Simulation summary

Formula; System; Functional; Remark; A_iso(²⁹Si) [MHz]; ²⁹Si anisotropic hyperfine parameter b (with A∥ = a + 2b) [MHz]
3C-SiC; Ru(Si), 3C polytype, charge +1, spin 1/2, about D2d symmetry, nucleus: Si with 4 C at 1.88 to 1.90 Å, 3.12 Å from the atom with the most spin, mean of 8 alike; PBEsol on HSE06 geometries; the isotropic part lacks core polarization; -7.29; -1.34